Computed values

BaZn2Al2 [P4/mmm, No. 123] / HSE / c33 88.34 GPa / c44 53.32 GPa / VRH Poisson's ratio 0.197 / longitudinal sound velocity v_l (polycrystalline) 4.649 km s⁻¹ / transverse sound velocity v_t of the polycrystalline aggregate 2.856 km s⁻¹ / θ_D from elastic constants 332.0 K
Hf2ZrSeTe5 [P3m1, No. 156] / rVV10 / c33 41.03 GPa / c44 13.50 GPa / VRH Poisson's ratio 0.231
FePd5 [P-62m, No. 189] / GGA-PBEsol / c33 323.6 GPa / c44 51.39 GPa / maximum site-projected spin moment 3.342 μB / VRH Poisson's ratio 0.355 / longitudinal sound velocity v_l (polycrystalline) 5.002 km s⁻¹ / transverse sound velocity v_t of the polycrystalline aggregate 2.369 km s⁻¹
AuAlTe2 [I-42d, No. 122] / GGA-PBEsol / c33 72.03 GPa / c44 26.87 GPa / VRH Poisson's ratio 0.344 / longitudinal sound velocity v_l (polycrystalline) 3.515 km s⁻¹ / transverse sound velocity v_t of the polycrystalline aggregate 1.715 km s⁻¹ / θ_D from elastic constants 185.8 K
TaNi2Al3 [P4/mmm] / GAM / c33 206.9 GPa / c44 142.5 GPa / VRH Poisson's ratio 0.252 / longitudinal sound velocity v_l (polycrystalline) 6.066 km s⁻¹ / transverse sound velocity v_t of the polycrystalline aggregate 3.493 km s⁻¹ / θ_D from elastic constants 485.3 K
CsNaOsO4 [I-4, No. 82] / HSE / c33 23.65 GPa / c44 3.89 GPa / VRH Poisson's ratio 0.326 / longitudinal sound velocity v_l (polycrystalline) 2.354 km s⁻¹ / transverse sound velocity v_t of the polycrystalline aggregate 1.196 km s⁻¹ / θ_D from elastic constants 138.4 K
KNbS3 [R-3, No. 148] / GGA-PBEsol / c33 25.46 GPa / c44 9.60 GPa / VRH Poisson's ratio 0.289 / longitudinal sound velocity v_l (polycrystalline) 3.845 km s⁻¹ / transverse sound velocity v_t of the polycrystalline aggregate 2.096 km s⁻¹ / θ_D from elastic constants 238.5 K
TlCdInBr6 [P312, No. 149] / GGA-PBEsol / c33 15.87 GPa / c44 7.76 GPa / VRH Poisson's ratio 0.340 / longitudinal sound velocity v_l (polycrystalline) 2.295 km s⁻¹ / transverse sound velocity v_t of the polycrystalline aggregate 1.130 km s⁻¹ / θ_D from elastic constants 117.0 K
Ca2Zn2SiGe [P-6m2, No. 187] / LDA / c33 63.45 GPa / c44 44.05 GPa / VRH Poisson's ratio 0.194 / longitudinal sound velocity v_l (polycrystalline) 5.350 km s⁻¹ / transverse sound velocity v_t of the polycrystalline aggregate 3.297 km s⁻¹ / θ_D from elastic constants 398.7 K
Cu2ThSb2 [P-3m1] / GGA-PBEsol / c33 129.9 GPa / c44 1.44 GPa / VRH Poisson's ratio 0.404
CuLa2N2 [I4/mmm, No. 139] / GGA-PBEsol / c33 248.6 GPa / c44 47.05 GPa / polarization-averaged intraband plasma energy 3.982 eV / basal-plane Drude plasma energy ħω_p 4.158 eV / c-axis Drude plasma frequency 3.604 eV / direction-averaged ρλ 18.37 10⁻¹⁶ Ω m²
La2NiGaC [P4/mmm, No. 123] / GGA-PBEsol / c33 238.6 GPa / c44 34.96 GPa / polarization-averaged intraband plasma energy 3.645 eV / basal-plane Drude plasma energy ħω_p 3.198 eV / c-axis Drude plasma frequency 4.405 eV / direction-averaged ρλ 15.45 10⁻¹⁶ Ω m²
Sb4Se4BrCl3 [P3m1, No. 156] / rVV10 / c33 31.95 GPa / c44 12.09 GPa / Γ-point frequency of the computational cell's topmost phonon branch 207.2 cm⁻¹ / mixing energy relative to SbSeCl and SbSeBr in the P3m1 structure 1.378 meV atom⁻¹ / VRH Poisson's ratio 0.278
MgScPt2Ga2 [P-3m1, No. 164] / GGA-PBEsol / c33 135.2 GPa / c44 34.70 GPa / polarization-averaged intraband plasma energy 6.143 eV / basal-plane Drude plasma energy ħω_p 6.169 eV / c-axis Drude plasma frequency 6.091 eV / direction-averaged ρλ 10.09 10⁻¹⁶ Ω m²
Hf5S2Se6Te2 [P3m1, No. 156] / r2SCAN+rVV10 / c33 36.36 GPa / c44 10.76 GPa / VRH Poisson's ratio 0.216
Ti4InC2Se [P-6m2, No. 187] / GGA-PBEsol / c33 288.3 GPa / c44 113.6 GPa / VRH Poisson's ratio 0.198 / longitudinal sound velocity v_l (polycrystalline) 7.077 km s⁻¹ / transverse sound velocity v_t of the polycrystalline aggregate 4.342 km s⁻¹ / θ_D from elastic constants 593.8 K
TaV2Mo5 [I4/mmm, No. 139] / GGA-PBEsol / c33 446.3 GPa / c44 79.95 GPa / VRH Poisson's ratio 0.324 / longitudinal sound velocity v_l (polycrystalline) 6.040 km s⁻¹ / transverse sound velocity v_t of the polycrystalline aggregate 3.080 km s⁻¹ / θ_D from elastic constants 417.1 K
BaMgSb [I4/mmm, No. 139] / HSE / c33 62.20 GPa / c44 17.87 GPa / VRH Poisson's ratio 0.216 / longitudinal sound velocity v_l (polycrystalline) 3.685 km s⁻¹ / transverse sound velocity v_t of the polycrystalline aggregate 2.219 km s⁻¹ / θ_D from elastic constants 228.2 K
Zr4Cr [R-3m] / GGA-PBEsol / c33 195.8 GPa / c44 34.84 GPa / VRH Poisson's ratio 0.352 / longitudinal sound velocity v_l (polycrystalline) 4.758 km s⁻¹ / transverse sound velocity v_t of the polycrystalline aggregate 2.276 km s⁻¹ / θ_D from elastic constants 281.9 K
ZrPd [P4/nmm, No. 129] / HSE / c33 199.0 GPa / c44 64.11 GPa / VRH Poisson's ratio 0.322
Mg2Zr2Hg [I4/mmm] / HSE12 / c33 82.81 GPa / c44 66.87 GPa / VRH Poisson's ratio 0.321
CdLa2PbO6 [R3, No. 146] / GGA-PBEsol / c33 98.98 GPa / c44 33.26 GPa / VRH Poisson's ratio 0.344 / longitudinal sound velocity v_l (polycrystalline) 4.448 km s⁻¹ / transverse sound velocity v_t of the polycrystalline aggregate 2.169 km s⁻¹ / θ_D from elastic constants 292.9 K
MgCd2Sn [P4/mmm, No. 123] / GGA-PBEsol / c33 72.57 GPa / c44 10.06 GPa / polarization-averaged intraband plasma energy 8.817 eV / basal-plane Drude plasma energy ħω_p 8.470 eV / c-axis Drude plasma frequency 9.473 eV / direction-averaged ρλ 8.609 10⁻¹⁶ Ω m²
SrB2SiO6 [R-3] / GGA-PBEsol / c33 143.4 GPa / c44 43.19 GPa / VRH Poisson's ratio 0.290 / longitudinal sound velocity v_l (polycrystalline) 7.721 km s⁻¹ / transverse sound velocity v_t of the polycrystalline aggregate 4.200 km s⁻¹ / θ_D from elastic constants 644.4 K